Calculated properties

- nitrogen vacancy near the Al₂O₃/Al₀.₂₅Ga₀.₇₅N(0001) interface, in Al₀.₂₅Ga₀.₇₅N, 3.5 Å from interface 2 (Al₀.₂₅Ga₀.₇₅N (000-1), N face, against Al₂O₃), 4 Ga neighbours: TASK (remark: one site in one model; the same calculation in HSE06 missed its lab check) U_eff (q = +1) 2.61 eV, U_eff (q = 0) -0.03 eV
- gaseous MoBr3, name: molybdenum tribromide: binary-encounter-Bethe (BEB) theory on G0W0 levels//ωB97X-D3(BJ) (remark: not checked against measurements) total ionization cross section at an incident electron energy of 70 eV 17.9 Å², total ionization cross section at an incident electron energy of 100 eV 16.8 Å², total ionization cross section at an incident electron energy of 200 eV 12.7 Å², total ionization cross section at an incident electron energy of 500 eV 7.21 Å², total ionization cross section at an incident electron energy of 1000 eV 4.30 Å²
- TiN(111) with a mixed O/OH termination (O:OH = 2:1) filling all sites of the next N layer, F atom (in CHF2; bonded to C; accepting an H bond from O; one of 2 alike) of reacted CF2 (turned into CHF2 (with H from the slab, on O)), areal coverage of 1.08 per square nanometer: RPBE ΔSCF on r2SCAN+rVV10 geometries (remark: its lab check passed, but had no case like this; an idealized termination; other products may be lower; the hole is probably overscreened in this small cell) F 1s core-level binding energy relative to EF (calibrated against one experimental peak) 687.83 eV
- 3C-SiC in F-43m, P on Si's site next to a vacancy of C, 3C polytype, charge +2, spin 1/2, about C3v symmetry, nucleus: Si with 4 C at 1.88 to 1.91 Å, 6.27 Å from the atom with the most spin, mean of 3 alike: r2SCAN on HSE06 geometries spin density integrated over the atom's Voronoi cell 0.005 electrons
- reaction NH₃* → NH₂* + H* on Rh(111) precovered with 1.3 hfac per nm², 1.57 nm² cell, hfac: hexafluoroacetylacetonate: optB88-vdW//rev-vdW-DF2 (remark: the same calculation in rev-vdW-DF2 missed its lab check on clean surfaces' barriers) forward barrier Ea,fwd, referenced to the adsorbed reactant 1.80 eV, ETS − E(separately adsorbed products) 1.28 eV
- adsorbate-free anatase TiO₂(101), band of the Mo-O stretch of O bonded to Mo and Ti (one mode per cell) at the reacting site after the step MoO2Cl2 → MoO2Cl* + Cl*, in-plane cell area of 1.2 nm²: GGA-PBEsol (remark: not checked against measurements; the product may have lower forms) IR intensity per cell with the field normal to the surface 40 km/mol
- V_O with 2 added F near the m-HfO₂(001)/a-SiO₂ interface, 0.2 Å from interface 1 in m-HfO₂: r2SCAN meta-GGA (remark: one site in one model; the defect moves or rebonds away from this site; includes a wider rearrangement of the stack; not checked against measurements) binding energy (positive if bound) relative to 2 separate atoms of interstitial F 4.7 Å into the amorphous SiO2 (Fermi level at the VBM of monoclinic HfO2) 3.96 eV
- clean InAs(001)(2×4)-β2, reaction SiH4(g) → SiH3* + H* (dissociative adsorption; SiH3 goes to the As atom and H to the In atom) at a threefold atom at the trench's edge and the dimer atom that it bears (bare In and bare As), A = 2.96 nm² per surface cell: transition-state theory on HSE06-D3(BJ)//r2SCAN+rVV10 (remark: r2SCAN+rVV10 missed its lab check on barriers) log10 r (r in s⁻¹ per free site), from the gas phase at 1 Torr and 400 °C -2.9, log10 r (r in s⁻¹ per free site), from the gas phase at 1 Torr and 550 °C -1.7, log10 r (r in s⁻¹ per free site), from the gas phase at 1 Torr and 700 °C -0.9, common logarithm of the rate constant in s⁻¹ for the adsorbed reactant to cross the barrier at 400 °C 2.8, common logarithm of the rate constant in s⁻¹ for the adsorbed reactant to cross the barrier at 550 °C 4.4, common logarithm of the rate constant in s⁻¹ for the adsorbed reactant to cross the barrier at 700 °C 5.6
- polar orthorhombic hafnium oxide in No. 29, substitutional Y on the Hf site complexed with substitutional Ta on the Hf site, defect charge -1, electron spin 1/2, point symmetry ~C1: r2SCAN on HSE06 geometries (remark: the electron may be partly the host's own) integrated spin density summed over all Hf sites 0.08 electrons, integrated spin density summed over all O sites 0.24 electrons, integrated spin density summed over all Ta sites 0.68 electrons, integrated spin density summed over all Y sites 0.00 electrons
- the reaction cyclo[CH2CH2CH2CH2CH]* → cyclo[CH2CH2CH2CHCH]* + H* on Hf/N-terminated HfN(100): rev-vdW-DF2 C-H bond length in the transition state (breaking bond) 1.83 Å, transition-state imaginary-mode wavenumber with immobile slab atoms, sign dropped 549 cm-1, Bader charge on the adsorbate in the transition state (net) -0.65 e, ZPE correction to the forward barrier -0.14 eV
- 2H-MoS2 in P63/mmc, N on S's site next to Ta on Mo's site, 2H polytype, at the measured lattice, charge -1, Cs symmetry, local vibrational mode: the highest of 3, mainly a stretch of Ta-N: r2SCAN meta-GGA fraction of the mode's kinetic energy localized on the defect's N atom 0.91, mode KE fraction on one Ta (2.02 Å from defect N) 0.03, vibration angle of the defect's N atom with respect to the c-axis 35 °
- zircon-type ZrSiO₄, Mn interstitial defect: DD-RSH-CAM (remark: a lower state may be missing; this method missed its lab check on levels) emission FWHM at 300 K for electron capture in charge state +3 0.89 eV
- diamond cubic silicon in No. 227, Cl interstitial defect complexed with As at a substitutional site, total magnetic moment 0 μB for q = +2 and 1 μB for q = +1: HSE06 + one-dimensional multiphonon theory (remark: one charge is never the lowest (negative U); the pair isn't bound at some charges; from an extrapolated curve; such values missed their lab check badly, and real capture can be far faster) direct non-radiative multiphonon capture cross-section for holes at 300 K, defect initially in charge state +1 1.9e-18 cm², direct non-radiative multiphonon capture cross-section for holes at 150 K, defect initially in charge state +1 1.5e-19 cm², direct non-radiative multiphonon capture cross-section for holes at 450 K, defect initially in charge state +1 5.6e-18 cm², direct multiphonon rate coefficient for hole capture at T = 300 K into the defect with initial charge q = +1 2.9e-11 cm³/s, Ea of the hole-capture cross-section σp(T) around 300 K (initial charge state q = +1) 0.08 eV
- sixfold-coordinated site on ScF₃(100), reaction Sc(OCH3)3* → Sc vacancy + Sc(OCH3)3(g) at a top Sc atom (originally bonded to 6 F), surface area of 1.62 nm² per cell: r2SCAN+rVV10 (remark: not checked against measurements; includes a rearrangement of the surface; the vacancy's form may be peculiar to r2SCAN+rVV10) etch product desorption energy 4.86 eV
- amorphous In-Ga-Zn oxide (In:Ga:Zn = 5:1:3), In atom (bonded to 5 O; to 6 O without the defect; 1.39 Å from the defect) at an O vacancy (charge +2; the missing O was bonded to 2 In and 1 Ga; nearest metals In at 1.4 Å, In at 2.5 Å, Zn at 2.9 Å, Ga at 3.0 Å and Zn at 3.3 Å): r2SCAN meta-GGA (remark: not checked against measurements; a learned potential made the glass; includes a lasting rearrangement of the glass; without the cell's charged background, about 0.2 eV higher per unit of positive charge; with the core hole its sign may differ) initial-state In 1s core-level binding energy shift relative to the In average in the defect-free film -0.14 eV, initial-state contribution to the In 1s binding energy shift, referenced to the same atom with no defect present -0.06 eV
- bare TiSi₂ (001) substrate (C54 phase), Si atom (bonded to 2 Si and 2 Ti of the surface) of reacted SiCl2 (split into Si (on Si and Ti) and 2 × Cl (on Ti)), areal coverage of 0.64 per square nanometer: r2SCAN ΔSCF on r2SCAN+rVV10 geometries (remark: not checked against measurements; the thin slab distorts; the surface is metastable, as it has a lower form; other products may be lower) work-function-corrected Si 2p3/2 binding energy shift vs. Si with 2 bonded Cl neighbours in SiCl₂ vapour (Φ of the adsorbate-free surface added) -7.25 eV, Si 2p3/2 binding-energy shift excluding final-state relaxation, with the pre-adsorption surface work function added (reference: Si bonded to 2 Cl in gas-phase SiCl₂) -3.28 eV, final-state (FS) term of the Si 2p3/2 CLS (ref. Si bound to 2 Cl in SiCl₂ gas, adsorbate-free surface WF added) -3.97 eV
- wurtzite aluminum nitride, substitutional Mn on the Al site, total magnetic moment 2 μB for q = +2 and 3 μB for q = +1: HSE06 hybrid DFT (remark: such values missed their lab check) emission FWHM at 0 K for electron capture in charge state +2 0.64 eV
- amorphous Al₂O₃ surface at a coverage of 7.2 OH per nm², Zr atom (bonded to 4 N, and to O of the surface) of intact adsorbed Zr(NMe2)4, areal coverage of 0.45 per square nanometer: PBEsol ΔSCF on r2SCAN+rVV10 geometries (remark: not checked against measurements; one small patch, and a learned potential made the glass; the surface is metastable, as it has a lower form; at best metastable, as a reacted form is lower; less sure for a transition metal in a compound) Zr 3d5/2 BE shift from Zr bonded to 4 N in gaseous Zr(NMe2)4 0.58 eV
- aqueous cleavage of the Si-O bond of Si(OH)2-O in the ring Si(OH)2O(SiH2O) (a cluster model of strained SiO2) by OH⁻ with N(CH3)4⁺, reactants plus 3 explicit H2O, preformed etchant complex conc. 1 M, associative mechanism: ωB97M-V/SMD//B3LYP-D4 (remark: this method missed its lab check) electronic part (gas phase) of the Gibbs activation barrier at 25 °C 70.9 kJ mol⁻¹, implicit solvation term in ΔG‡ (25 °C) -24.7 kJ mol⁻¹, ZPE contribution to ΔG‡ at 25 °C -11.7 kJ mol⁻¹, thermal enthalpy contribution to ΔG‡ at 25 °C -2.8 kJ mol⁻¹, entropic component of the activation free energy (−TΔS, 25 °C) 5.6 kJ mol⁻¹
- atomic H adsorbed on Si-terminated CoSi2(111) precovered with 5.4 CH3 per nm², 1.12 nm² cell: RPBE//rev-vdW-DF2 (remark: the same calculation in rev-vdW-DF2 missed its lab check on clean surfaces; the surface itself rearranges) formation energy referenced to gas-phase H₂ -0.49 eV, ΔE_ads relative to the clean surface (positive = weaker adsorption) -0.22 eV
- diamond (carbon), Hg at a substitutional site, charge +1, spin 3/2, about Td symmetry, nucleus: C with 3 C at 1.49 Å and 1 Hg at 1.94 Å, with the most spin, mean of 4 alike: HSE06 hybrid DFT ¹³C hyperfine tensor eigenvalue with the smallest absolute value 1.14 MHz, principal ¹³C hyperfine coupling constant of intermediate magnitude 1.14 MHz, largest-magnitude principal component of the carbon-13 HFC tensor 51.3 MHz, core-polarization contribution to the ¹³C isotropic hyperfine coupling constant -21.0 MHz
- reaction AlH(N(CH3)2)2* → Al(N(CH3)2)2* + H* on Al/Cu-terminated θ-CuAl2(101): harmonic transition-state theory on rev-vdW-DF2 (remark: this method missed its lab check on barriers) decadic logarithm of the forward rate coefficient in s⁻¹ at 200 °C 8.5, decadic logarithm of the forward rate coefficient in s⁻¹ at 300 °C 9.6, decadic logarithm of the forward rate coefficient in s⁻¹ at 400 °C 10.4, log10 of the reverse rate constant in s⁻¹ at 300 °C, per site at unit coverages 10.7, log10 of the reactive sticking coefficient at 300 °C 0.0
- the reaction SiCl* + H* → HCl* + Si* on Ni-terminated δ-Ni2Si(100) (axes b < a < c) precovered with 15.3 Si per nm², 1.05 nm² cell: harmonic transition-state theory on rev-vdW-DF2 (remark: this method missed its lab check on clean surfaces' barriers; the barrier may be too high, as the path starts above the reactants' lowest state) log10 of the reverse rate constant in s⁻¹ at 300 °C, per site at unit coverages 8.6
- amorphous In-Ga-O with In:Ga = 1:1, O atom (bonded to 2 In and 1 Ga; 3.83 Å from the defect) at an O vacancy holding one H (charge +1; as H on metal; the missing O was bonded to 1 In and 2 Ga; nearest metals Ga at 1.9 Å, In at 2.3 Å, Ga at 2.8 Å, In at 3.5 Å and In at 3.6 Å): LAK on r2SCAN geometries (remark: such values missed their lab check; a learned potential made the glass) ¹⁷O quadrupole coupling constant (C_Q) 4.40 MHz